DFT results

Q: What does LAK + Landauer transport give for P substituting for Al at the Σ3 (112)[1-10] symmetric tilt grain boundary in CsCl-type NiAl (1.24 solute atoms per nm²) (remark: the same calculation in r2SCAN missed its lab check on pure metals' clean boundaries; may not be converged)?
A: The increase in resistance-area product over the clean boundary is 0.072 fΩ m², the RA product is 0.378 fΩ m², the mean reflection coefficient for electrons is 28.3 % and the Landauer G/A is 0.7497 ×10¹⁵ S/m².

Q: What does r2SCAN + Landauer transport give for the hcp Ru (11-21)[1-100] symmetrical tilt grain boundary containing Mn (substituting for Ru, 2.39 solute atoms per nm²) (remark: this method missed its lab check on pure metals' clean boundaries; the functionals differ widely on the added resistance; what a magnetic solute adds depends strongly on the functional; may not be converged)?
A: The increase in resistance-area product over the clean boundary is 0.086 fΩ m², the RA product is 0.482 fΩ m², the mean reflection coefficient for electrons is 43.1 % and the Landauer G/A is 0.8933 ×10¹⁵ S/m².

Task: estimate the LAK + Landauer transport result for Zn segregated at the fcc Cu Σ5 (210)[001] symmetric tilt GB (substituting for Cu, 7.0 solute atoms per nm²) (remark: the same calculation in r2SCAN missed its lab check on pure metals' clean boundaries; may not be converged).
Answer: increase in resistance-area product over the clean boundary 0.001 fΩ m², RA product 0.146 fΩ m², mean reflection coefficient for electrons 14.4 % and Landauer G/A 0.9879 ×10¹⁵ S/m²

Q: What does r2SCAN + Landauer transport give for the Co-decorated Σ5(001) twist GB in fcc-Rh (substituting for Rh, 2.77 solute atoms per nm²) (remark: this method missed its lab check on pure metals' clean boundaries; what a magnetic solute adds depends strongly on the functional; may not be converged)?
A: The increase in resistance-area product over the clean boundary is 0.081 fΩ m², the RA product is 0.479 fΩ m², the mean reflection coefficient for electrons is 53.3 % and the Landauer G/A is 1.112 ×10¹⁵ S/m².

Task: estimate the PBEsol + Landauer transport result for C impurity atom in an interstitial site of the asymmetric 33.6° Σ33 (-2 -13 5)/(-3 -3 2) GB in bcc Mo (site ranked 40 of 76 from the most stable by a learned potential, 0.72 solute atoms per nm²) (remark: the same calculation in r2SCAN missed its lab check on pure metals' clean boundaries).
Answer: increase in resistance-area product over the clean boundary 0.066 fΩ m², RA product 0.879 fΩ m², R̄ (incident from (-2 -13 5) grain) 52.8 %, R̄ (incident from (-3 -3 2) grain) 52.1 % and Landauer G/A 0.5967 ×10¹⁵ S/m²

Q: What does r2SCAN + Landauer transport give for Al substituting for Co at the Σ5 (310)[001] symmetric tilt grain boundary in fluorite CoSi2 (1.12 solute atoms per nm²) (remark: this method missed its lab check on pure metals' clean boundaries; a lower structure may exist; may not be converged)?
A: The increase in resistance-area product over the clean boundary is 0.15 fΩ m², the RA product is 2.51 fΩ m², the mean reflection coefficient for electrons is 66.6 % and the Landauer G/A is 0.2657 ×10¹⁵ S/m².

Task: estimate the PBEsol + Landauer transport result for Al substituting for Ru at the Σ3 (112)[1-10] symmetric tilt grain boundary in CsCl-type RuAl (1.15 solute atoms per nm²) (remark: the same calculation in r2SCAN missed its lab check on pure metals' clean boundaries; may not be converged).
Answer: increase in resistance-area product over the clean boundary 0.224 fΩ m², RA product 0.846 fΩ m², mean reflection coefficient for electrons 53.6 % and Landauer G/A 0.6332 ×10¹⁵ S/m²